- Mo2C (Pbcn), copper-on-carbon substitution: RPBE on r²SCAN geometries (remark: not checked against measurements) solution energy (against bulk Cu and diamond) 4.56 eV
- GeS2 glass, one H2 molecule, most favorable site in one cell, center to nearest glass atom 3.29 Å before insertion, shortest contact after insertion 3.15 Å for H–S: r²SCAN+rVV10 (remark: not checked against measurements; a learned potential made the glass) solution energy (from the free gas, negative if bound) -0.12 eV, zero-point correction to the solution energy 0.05 eV
- InGaZnO4 glass, one H2 molecule, most favorable site in one cell, center to nearest glass atom 2.01 Å before insertion, shortest contact after insertion 2.00 Å for H–Zn: PBE0-D3(BJ) on r²SCAN+rVV10 geometries (remark: not checked against measurements; a learned potential made the glass; for the intact gas, which may also react with the glass) solution energy (from the free gas, negative if bound) 0.00 eV
- NbC (Fm-3m), cobalt-on-niobium substitution: optB86b-vdW on r²SCAN geometries (remark: not checked against measurements) solution energy (against bulk Co and bulk Nb) 3.78 eV
- AlRu (Pm-3m), titanium-on-ruthenium substitution, chemical potentials bounded by the elemental phases or spontaneous vacancy formation, competing compounds not considered: PBEsol on r²SCAN geometries (remark: not checked against measurements) solution energy (Ru-rich, Ti from bulk Ti) 0.13 eV, solution energy (Al-rich, Ti from bulk Ti) -1.12 eV
- Hf (P6_3/mmc), interstitial nitrogen atom, energetically favored site, nitrogen surrounded by 6 Hf, supplied by NH3 decomposition giving off H2: r²SCAN+rVV10 on rescaled r²SCAN geometries (remark: the same calculation in r2SCAN missed its lab check on heats of solution) solution energy (without zero-point energy) -3.46 eV, solution energy (with zero-point energy from r2SCAN) -3.89 eV
- Si3N4 glass, one He atom, most favorable site in one cell, center to nearest glass atom 2.61 Å before insertion, shortest contact after insertion 2.63 Å for He–N: r²SCAN on r²SCAN+rVV10 geometries (remark: not checked against measurements; a learned potential made the glass) solution energy (from the free gas, negative if bound) 0.17 eV
- interstitially incorporated Pb in amorphous Al2O3, +1 charge state, Fermi level at the middle of the gap, averaged over supercells using the most stable site in each: HSE06 on r²SCAN geometries (remark: not checked against measurements; a learned potential made the glass; the glass settled further in some cells) solution energy (against a free Pb atom) -0.13 eV
- an extra Li atom in amorphous SiOCN with 11% H, charge +1, Fermi level at mid-gap, mean over cells' lowest sites: r2SCAN (remark: not checked against measurements; the glass is a bond-switching model) solution energy (against bulk Li) -1.30 eV, solution energy (against a free Li atom) -2.88 eV
- WN (Pm-3m), interstitial lithium atom: optB86b-vdW on r²SCAN geometries (remark: not checked against measurements) solution energy (against bulk Li) -1.87 eV
- Mo3Si (Pm-3n), one F atom captured by the Mo monovacancy, F coordinated by 3 Mo and 3 Si, vacancy formation energy included, F from HF releasing H2, removed Mo referenced to elemental Mo: r2SCAN (remark: not checked against measurements) solution energy (without zero-point energy) 3.71 eV, solution energy (with zero-point energy) 3.64 eV
- hydrogenated amorphous silicon nitride (SiN:H) with 20% H (modelled as Si44N62H26), one HF molecule, at one cell's lowest site, centred 2 Å from the nearest atom of the undisturbed glass, closest contact H to N 1.57 Å: PBE0-D3(BJ) on r²SCAN+rVV10 geometries (remark: not checked against measurements; the glass is a bond-switching model; for the intact gas, which may also react with the glass) solution energy (from the free gas, negative if bound) -0.53 eV
- porous methylated silica glass (SiCOH) containing two CH3 groups per three Si (modeled by Si27C18O45H54), one Ar atom, most favorable site in one cell, center to nearest glass atom 2.95 Å before insertion, shortest contact after insertion 2.99 Å for Ar–H: r²SCAN+rVV10 (remark: not checked against measurements; the glass is a bond-switching model) solution energy (from the free gas, negative if bound) -0.18 eV, zero-point correction to the solution energy 0.01 eV
- normal-density amorphous SiO2 generated by bond switching, one Ne atom, most favorable site in one cell, center to nearest glass atom 2.83 Å before insertion, shortest contact after insertion 2.85 Å for Ne–O: PBE0-D3(BJ) on r²SCAN+rVV10 geometries (remark: not checked against measurements; the glass is a bond-switching model) solution energy (from the free gas, negative if bound) -0.07 eV
- Ti2N (P4_2/mnm), aluminum-on-titanium substitution: r2SCAN (remark: not checked against measurements) solution energy (against bulk Al and bulk Ti) 1.95 eV
- Al3Ti (I4/mmm), sodium-on-titanium substitution, chemical potentials bounded by the elemental phases or spontaneous vacancy formation, competing compounds not considered: PBEsol on r²SCAN geometries (remark: not checked against measurements) solution energy (Ti-rich, Na from bulk Na) 2.89 eV, solution energy (Al-rich, Na from bulk Na) 1.28 eV
- extra indium atom in sp² amorphous BN, +1 charge state, Fermi level at the middle of the gap, averaged over supercells using the most stable site in each: PBEsol on r²SCAN geometries (remark: not checked against measurements; the glass is a bond-switching model; the glass settled further in some cells) solution energy (against bulk In) 0.28 eV, solution energy (against a free In atom) -2.44 eV
- interstitial Co solute atom in organically modified silicate glass (SiCOH) with two methyl groups to every three Si, +1 charge state, Fermi level at the middle of the gap, averaged over supercells using the most stable site in each: PBEsol on r²SCAN geometries (remark: not checked against measurements; the glass is a bond-switching model) solution energy (against bulk Co) 3.69 eV, solution energy (against a free Co atom) -2.13 eV
- Si42C10O64 model of amorphous silicon oxycarbide containing 9 at.% carbon and no hydrogen, one H2O molecule, most favorable site in one cell, center to nearest glass atom 2.11 Å before insertion, shortest contact after insertion 1.85 Å for O–Si: PBE0-D3(BJ) on r²SCAN+rVV10 geometries (remark: not checked against measurements; the glass is a bond-switching model; for the intact gas, which may also react with the glass) solution energy (from the free gas, negative if bound) -0.81 eV
- Ni2Si (Pnma), C trapped at a vacancy of Si, C next to 6 Ni, including the vacancy's formation, C taken from diamond, removed Si referred to the pure element: r²SCAN+rVV10 on rescaled r²SCAN geometries (remark: not checked against measurements) solution energy (without zero-point energy) 3.52 eV
- an extra Ru atom in hydrogenated amorphous silicon carbonitride (SiCN:H) with 21% H, charge +3, Fermi level at mid-gap, mean over cells' lowest sites: PBEsol on r²SCAN geometries (remark: not checked against measurements; the glass is a bond-switching model; the guest binds to a flaw of the glass in some cells; the glass settled further in some cells; this method may prefer other sites) solution energy (against bulk Ru) 5.21 eV, solution energy (against a free Ru atom) -2.55 eV
- amorphous ZrO2, one Ar atom, at one cell's lowest site, centred 1.65 Å from the nearest atom of the undisturbed glass, closest contact Ar to O 2.69 Å: rev-vdW-DF2 on r²SCAN+rVV10 geometries (remark: not checked against measurements; a learned potential made the glass; bonds of the glass change) solution energy (from the free gas, negative if bound) 1.93 eV
- hybrid organosilica glass (SiCOH) with CH2 substituted for one in four bridging oxygens (simulation cell Si32C16O48H32), one H2O molecule, most favorable site in one cell, center to nearest glass atom 2.35 Å before insertion, shortest contact after insertion 2.20 Å for H–O: r²SCAN+rVV10 (remark: not checked against measurements; the glass is a bond-switching model) solution energy (from the free gas, negative if bound) -0.60 eV, zero-point correction to the solution energy 0.07 eV
- excess Ru atom dissolved in P-doped SiO2 glass with P:Si of 1:8, +3 charge state, Fermi level at the middle of the gap, averaged over supercells using the most stable site in each: DD-PBE0 on r²SCAN geometries (remark: not checked against measurements; the glass is a bond-switching model) solution energy (against a free Ru atom) 1.66 eV